At the optB88-vdW//rev-vdW-DF2 level, Co(CH3C(O)CC(CH3)O)(acac)2 adsorbed on Co/Si-terminated CoSi2(110) (acac: acetylacetonate) (remark: the same calculation in rev-vdW-DF2 missed its lab check; some starts fell apart, so it may be short-lived) shows a formation energy referenced to solid Co and gas-phase CH4, H2O and H2 of 12.53 eV.